Simulation summary

Calculations on Si-terminated C49-TiSi2(021) (lattice parameters a < c < b) covered with atomic iodine (supercell area of 1.36 nm²) with r2SCAN+rVV10//rev-vdW-DF2 (remark: not checked against measurements) yield a mean formation energy per adsorbate at 0.7 per nm², against I2(g) of -1.84 eV, a mean formation energy per adsorbate at 1.5 per nm², against I2(g) of -1.83 eV, a mean formation energy per adsorbate at 2.2 per nm², against I2(g) of -1.80 eV, a mean formation energy per adsorbate at 2.9 per nm², against I2(g) of -1.72 eV, a mean formation energy per adsorbate at 3.7 per nm², against I2(g) of -1.68 eV and a mean formation energy per adsorbate at 5.9 per nm², against I2(g) of -1.59 eV.

Calculations on the vapor-phase conversion of MoO2I2 and Si2H6 into MoH(O)2I and SiH3SiH2I by exchange of ligands with ωB97X-D3(BJ) yield a length of the new molybdenum–hydrogen bond in the first reaction product of 1.70 Å, a Mayer bond index for the Mo-H bond formed in the first product of 0.93, a first product's Hirshfeld charge on molybdenum of 0.79 e, a Si-I bond length in the second product (bond formed by the reaction) of 2.43 Å, a Mayer bond order between the newly bonded Si and I atoms in the second product of 1.12 and a Hirshfeld (stockholder) charge on the reaction-centre Si of the second product of 0.19 e.

With HISS, we obtain for an O vacancy near the interface of amorphous SiO2 on amorphous InGaZnO4 (model 2) (1.8 Å into the amorphous SiO2 from interface 2, total charge 0, reaction: the O vacancy + H2 → 2 H on its cations) (remark: one path at one site in one model; may include a change elsewhere in the stack; not checked against measurements) an energy barrier from the initial state to the transition state of 1.85 eV, a reverse activation energy of 2.28 eV and an EFS − EIS of -0.44 eV.

Calculations on cleavage through a sheet of Y on Co sites in the (0001) plane of Co (space group P63/mmc) (4.78 Y per nm² or 1 per 4 primitive cells of the plane, neutral cell, cut between atomic planes 1.98 Å apart) with RPBE on rescaled PBEsol geometries (remark: not checked against measurements) yield a relaxed work of separation W_sep (both surfaces combined) of 1.783 J/m2.

Calculations on the reaction W(CO)5(N2)(g) + e⁻ → W(CO)4(N2)⁻(g) + CO(g) with B2GP-PLYP-D3(BJ)//ωB97X-D3(BJ) (remark: not checked against measurements) yield a thermochemical onset at 0 K of 0.01 eV.

With ωB97X-V, we obtain for the transition state of the gas-phase reaction MoOF4 + Si(OH)(CH3)(OSiH3)2 → MoO(OSi(CH3)(OSiH3)2)F3 + HF (singlet path; second reactant: a molecular model of a silanol beside a methyl; surface modeled: a low-k organosilicate) a d(H–F) of the forming bond of 1.20 Å and a Mayer bond order of the forming H-F bond of 0.43.

With transition-state theory on r2SCAN-D4//PBE0-D3(BJ), we obtain for the gas-phase reaction AsMe3 + NH3 → AsMe2(NH2) + CH4 (remark: not checked against measurements; the barrier from the reactants' complex may be much higher) a log10 of the pseudo-first-order rate constant in s⁻¹ at 100 Pa of co-reactant and 200 °C of -23.5, a log10 of the pseudo-first-order rate constant in s⁻¹ at 100 Pa of co-reactant and 300 °C of -18.8 and a log10 of the pseudo-first-order rate constant in s⁻¹ at 100 Pa of co-reactant and 400 °C of -15.4.

Calculations on a vacancy of Al in α-Al2O3 (space group R-3c) (charge -2, spin 1/2, about C1 symmetry, nucleus: O with 4 Al at 1.86 to 2.04 Å, 2.5 Å from the atom with the most spin) with DD-PBE0 on HSE06 geometries yield an isotropic part of the ¹⁷O hyperfine tensor of -17.3 MHz, an anisotropic part b of the ¹⁷O hyperfine interaction (A∥ = a_iso + 2b) of -16.1 MHz and an integrated spin magnetization in the atom's Voronoi volume of 0.088 electrons.